{"formula": "L12 TaRh3(111) surface", "sg": "#221", "case": "6.7 Å slab", "xc": "r2SCAN+SOC", "work function Φ [eV]": 5.04}
{"formula": "In1 N3 Sc2(100) surface", "sg": "#129", "case": "8.0 Å slab", "xc": "MS-B86bl", "work function Φ [eV]": 3.35}
{"formula": "Mo", "case": "film, in (001) orientation,, with a thickness of about 8 Å", "xc": "HSE06", "work function Φ [eV]": 4.23}
{"formula": "Ni1 Zn4 Zr5(101) surface", "sg": "#123", "case": "9.6 Å slab", "xc": "BEEF-vdW", "work function Φ [eV]": 4.02}
{"formula": "RuAl2", "sg": "Fddd", "case": "(010) surface, 10.0 Å film", "xc": "HSE03", "work function Φ [eV]": 4.78}
{"formula": "Pt1 Ta2(100) surface", "sg": "#140", "case": "12.7 Å slab", "xc": "r2SCAN", "work function Φ [eV]": 3.95}
{"formula": "Ir5Rh4", "sg": "I4/mmm", "case": "(100) surface, 8.1 Å film", "xc": "r2SCAN+SOC", "work function Φ [eV]": 4.64}
{"formula": "Nb1 Sb1 Si1(100) surface", "sg": "#129", "case": "9.1 Å slab", "xc": "PBEsol", "work function Φ [eV]": 4.42}
{"formula": "Ca1 La2 Zn1(001) surface", "sg": "#71", "case": "12.3 Å slab", "xc": "PBEsol", "work function Φ [eV]": 2.63}
{"formula": "LaSnSe", "sg": "I4/mmm", "case": "(100) surface, 4.2 Å film", "xc": "r2SCAN+SOC", "work function Φ [eV]": 4.61}
{"formula": "Nb2Co", "case": "(101) film, about 10 Å thick, with Ni for the outermost Co", "xc": "r2SCAN", "work function Φ [eV]": 4.06}
{"formula": "Ge1 La1 Ta1(100) surface", "sg": "#129", "case": "10.1 Å slab", "xc": "r2SCAN", "work function Φ [eV]": 3.19}